Calculated properties

With BEEF-vdW, we obtain for a (001)-oriented RhTaO₄ surface (P2/c) (5.1 Å film) (remark: doubtful: it includes the strain energy of another functional's geometry) an E_surf of 1.40 J/m^2.